Calculated properties

PdSr (Cmcm, No. 63); r²SCAN; room-temperature resistivity: 27.0 μΩ cm
Al6AuPtLa2 (P4mm, No. 99); r²SCAN; room-temperature resistivity: 26.0 μΩ cm
MnPd7Ge2 (I4/mmm); GGA-PBEsol; room-temperature resistivity: 15.0 μΩ cm
LaAlSi2 (P-3m1); r²SCAN; room-temperature resistivity: 29.0 μΩ cm
Al5W (P6_322, No. 182); r²SCAN; room-temperature resistivity: 11.0 μΩ cm
La3Ru (Pnma); r²SCAN; room-temperature resistivity: 390.0 μΩ cm
Pd2Mg3Sr2 (C2/m, No. 12); r²SCAN; room-temperature resistivity: 17.0 μΩ cm
CrSi2-type tantalum digermanide; r²SCAN; room-temperature resistivity: 44.0 μΩ cm; vs observed: resistivity = 70.5 μΩ cm (298 K)